r²SCAN predicts that RuAl (CsCl-type) Σ9[1-10](221) STGB with Co on Ru sites (with 1.25 solute atoms per square nanometre) has a nearest-neighbor Co-Al distance (shortest) of 2.60 Å, a nearest-neighbor Co-Ru distance (shortest) of 2.69 Å, a QTAIM (Bader) atomic charge of the Co solute of -0.28 e, a grain boundary expansion relative to the clean boundary, measured along the boundary normal of 0.01 Å and a magnetic moment of the Co solute of 1.77 μ_B. HSE predicts that Si on Hf's site next to Y on Hf's site in HfO2 in Pca21 (charge 0, spin 1/2, about C1 symmetry, nucleus: Hf with 7 O at 2.08 to 2.34 Å, 3.38 Å from the atom with the most spin) (remark: a lower, rearranged state exists; the electron may be partly the host's own) has a Voronoi spin population of the atom of -0.003 electrons and an integrated d spin density inside the atomic PAW sphere of -0.003 electrons. scalar-relativistic CCSD(T) predicts that a free pair of neutral rhenium and thallium atoms (lowest-lying state found, measured from the free-atom dissociation limit) (remark: not checked against measurements) has a potential energy of interaction with the atoms 0.45 Å apart of 7976.0 eV, a potential energy of interaction with the atoms 1 Å apart of 348.4 eV and a potential energy of interaction with the atoms 1.1 Å apart of 222.8 eV. HSE06 ΔSCF on r2SCAN geometries predicts that the Sr-Ti pair (Sr_Hf–Ti_Hf) in HfZrO4 in Pc, monoclinic (polar orthorhombic phase, Hf and Zr in alternate (001) planes, charge -2, atom: Sr with 8 O at 2.26 to 3.05 Å, part of the defect) (remark: such values missed their lab check, which had only other elements) has a Sr 3d core-level binding energy shift relative to substitutional Sr on the Hf site in charge state -2 of 0.18 eV. r²SCAN gives an In atom (bonded to 5 O; to 6 O without the defect; 2.43 Å from the defect) at an O vacancy (charge +2; the missing O was bonded to 3 In and 1 Zn; nearest metals Zn at 2.4 Å, In at 2.4 Å, In at 2.5 Å, In at 2.7 Å and In at 2.9 Å) in amorphous In-Ga-Zn oxide (In:Ga:Zn = 1:3:6) (remark: such values missed their lab check, which had only other elements; a learned potential made the glass; includes a lasting rearrangement of the glass) an indium-115 quadrupolar coupling C_Q of 235 MHz and an electric field gradient asymmetry parameter of 0.47. r2SCAN+rVV10 predicts that the band of the rock of CH3 bonded to Si (mixed with the motion of the slab's own bonds; the higher in wavenumber of 2 such; 10 modes per cell) on amorphous SiO2 with 4.1 Si-CH3 per nm² (1.5 nm² cell) (remark: one small patch, and a learned potential made the glass; less sure, as it couples to atoms that were held) has a portion of the band attributable to the stated motion of 70 %. r²SCAN predicts that Ag on a lattice site in cubic diamond (C) (total spin moment of 1 μB in the +2 charge state and 2 μB in the +1 charge state) (remark: the spin is unsure; the carrier changes its orbital on the way; from an extrapolated curve; such barriers missed their lab check, and real ones can be far lower) has a classical hole capture barrier at charge +1 from the configuration coordinate diagram of 0.01 eV. optB86b-vdW on r2SCAN geometries predicts that Ni diffusion via vacancies in VN in P-6m2, hexagonal (occupying the N lattice site, associated with a missing N atom) (remark: not checked against measurements) has a solute–vacancy binding enthalpy at 0 K (positive when the pair is bound) of 0.72 eV. PBE0-D3(BJ)//ωB97X-D3(BJ) predicts that the gas-phase dissociative ionization e⁻ + MnCp(C2H4)(CO)2 → MnCp(CO)2 + C2H4⁺ + 2 e⁻ (remark: not checked against measurements; the double hybrid and the other functionals disagree; a ground state's spin is unsure) has an Eth (thermochemical, 0 K) of 11.38 eV. r²SCAN gives the P self-interstitial in zinc-blende InP in F-43m, cubic (total spin moment of 0 μB in the +1 charge state and 1 μB in the 0 charge state) (remark: a lower electronic state was found; such values missed their lab check) a ΔE_rel at q = +1, initial geometry q = 0 of 0.74 eV. rev-vdW-DF2 predicts that CCCHCHCHCO* dissociation into CHCHCHCC* and CO* on Ir(100) (remark: this method missed its lab check) has an activation energy (Ea) relative to the adsorbed reactant state of 0.41 eV. CCSD(T)//ωB97X-D3(BJ) predicts that the gas-phase ligand exchange Ga(C2H5)3 + GeH4 → GaH(C2H5)2 + GeH3CH2CH3 (remark: not checked against measurements) has a 298 K reaction enthalpy of 2.3 kJ/mol.